1. MgIrZn₂ in I4̄m2, No. 119: r2SCAN volume 14.4 Å3/atom